Simulation summary

| compound | symmetry | theory | surface energy [J/m2] |
|---|---|---|---|
| Al31 Bi16 Mo1 Sb16(101) surface | C2 | r2SCAN+rVV10 | 0.80 |
| Sc2 Si4 Ti3(113̄) surface | P2₁/c | r2SCAN+rVV10 | 2.18 |